Computed values

When RhSn4 (Ccce) is calculated with MS-PBEl (remark: doubtful: it includes the strain energy of another functional's geometry), the formation energy is -0.3 eV per atom.